Simulation summary

r2SCAN shifted to the HSE06 gap predicts that NaCsSiH6 (space group P312) has a n⊥c (λ = 589 nm) of 1.68 and a nc(589 nm) of 1.71.
r2SCAN shifted to the HSE06 gap predicts that CsTmSeO3Cl2 (space group P21/c) has a refractive index (589 nm, 26° from c) of 1.67, a refractive index along the b axis at 589 nm of 1.68 and a RI at 589 nm (vibration direction 13° from a) of 1.73.
r2SCAN shifted to the HSE06 gap gives AuAg2PS4 (space group Fmm2) a refractive index na at 589 nm of 2.92, a refractive index along the b axis at 589 nm of 2.71 and a nc(589 nm) of 2.69.
r2SCAN+U shifted to the HSE06 gap gives BaLaMnO4 (space group Pnma) a refractive index na at 589 nm of 2.12, a refractive index along the b axis at 589 nm of 2.17 and a nc(589 nm) of 2.13.
r2SCAN+rVV10 shifted to the HSE06 gap predicts that C16H6O8Pb2 (space group C2/m) has a RI at 589 nm (vibration direction 9° from a) of 1.74, a refractive index along the b axis at 589 nm of 2.19 and a refractive index at 589 nm for light polarized nearly perpendicular to the ab plane of 2.31.
r2SCAN+rVV10 shifted to the HSE06 gap gives TcPb3O6 (space group Cmc21) a refractive index na at 589 nm of 2.62, a refractive index along the b axis at 589 nm of 2.70 and a nc(589 nm) of 2.42.
r2SCAN+rVV10 shifted to the HSE06 gap predicts that PSe2 (space group C2/m) has a n(589 nm, E ⊥ ab) of 3.64, a refractive index along the b axis at 589 nm of 5.07 and a refractive index na at 589 nm of 5.97.
r2SCAN+rVV10 shifted to the HSE06 gap predicts that C4H6AgN3 (space group I-42d) has a n⊥c (λ = 589 nm) of 1.81 and a nc(589 nm) of 1.76.
r2SCAN shifted to the HSE06 gap predicts that Ti6Bi7BaO24 (space group P1) has a real part of the refractive index at 589 nm with the electric field 20° off the b axis of 2.51, a refractive index (589 nm, 39° from c) of 2.56 and a RI at 589 nm (vibration direction 32° from a) of 2.66.
r2SCAN+rVV10 shifted to the HSE06 gap gives C16H8F3NS3 (space group P-1) a RI at 589 nm (vibration direction 28° from a) of 1.65, a real part of the refractive index at 589 nm with the electric field 9° off the b axis of 2.17 and a refractive index (589 nm, 36° from c) of 2.34.
r2SCAN shifted to the HSE06 gap predicts that LiAg2Cl4 (space group Imma) has a refractive index na at 589 nm of 0.76, a refractive index along the b axis at 589 nm of 1.09 and a nc(589 nm) of 1.63.
r2SCAN shifted to the HSE06 gap predicts that CuK3H4 (space group Pmmn) has a refractive index na at 589 nm of 1.92, a refractive index along the b axis at 589 nm of 1.87 and a nc(589 nm) of 1.92.
r2SCAN+rVV10 shifted to the HSE06 gap gives (H3O)Br·H2O (space group P21/c) a refractive index na at 589 nm of 1.63, a refractive index along the b axis at 589 nm of 1.64 and a n(589 nm, E ⊥ ab) of 1.65.
r2SCAN+rVV10 shifted to the HSE06 gap predicts that TiTlCsBr6 (space group P312) has a n⊥c (λ = 589 nm) of 2.57 and a nc(589 nm) of 2.08.
r2SCAN+rVV10 shifted to the HSE06 gap gives RbLiNd2S4 (space group Cmcm) a refractive index na at 589 nm of 2.41, a refractive index along the b axis at 589 nm of 2.34 and a nc(589 nm) of 2.37.
r2SCAN shifted to the HSE06 gap gives NpLa3O8 (space group Cmcm) a refractive index na at 589 nm of 2.23, a refractive index along the b axis at 589 nm of 2.22 and a nc(589 nm) of 2.23.
r2SCAN shifted to the HSE06 gap gives LiSbTeO6 (space group P-31c) a n⊥c (λ = 589 nm) of 1.89 and a nc(589 nm) of 1.80.
r2SCAN shifted to the HSE06 gap gives Na2NHSO3 (space group Pccn) a refractive index na at 589 nm of 1.55, a refractive index along the b axis at 589 nm of 1.54 and a nc(589 nm) of 1.56.
r2SCAN+rVV10 shifted to the HSE06 gap gives GaMnLa3Se7 (space group P63) a n⊥c (λ = 589 nm) of 2.90 and a nc(589 nm) of 2.91.
r2SCAN shifted to the HSE06 gap gives Sr3P3N7 (space group P2/c) a refractive index (589 nm, 4° from c) of 2.06, a refractive index along the b axis at 589 nm of 2.06 and a refractive index (589 nm, nearly ⊥ bc plane) of 2.11.
r2SCAN shifted to the HSE06 gap gives RbH3P2O6 (space group P-1) a refractive index (589 nm, 30° from c) of 1.55, a real part of the refractive index at 589 nm with the electric field 41° off the b axis of 1.58 and a RI at 589 nm (vibration direction 17° from a) of 1.59.
r2SCAN shifted to the HSE06 gap predicts that yttrium oxysulfide (Y2O2S) (space group Immm) has a refractive index na at 589 nm of 2.17, a refractive index along the b axis at 589 nm of 1.96 and a nc(589 nm) of 2.09. Experiment gives Y2O2S (P-3m1) a refractive index of 2.15 and a refractive index of 2.16.
r2SCAN shifted to the HSE06 gap predicts that La2OSe2 (space group P21/c) has a RI at 589 nm (vibration direction 40° from a) of 2.58, a refractive index along the b axis at 589 nm of 2.65 and a refractive index (589 nm, 30° from c) of 2.67.
r2SCAN+U+rVV10 shifted to the HSE06 gap gives CrSO4·5H2O (space group P-1) a refractive index (589 nm, 15° from c) of 1.53, a real part of the refractive index at 589 nm with the electric field 21° off the b axis of 1.55 and a RI at 589 nm (vibration direction 29° from a) of 1.55.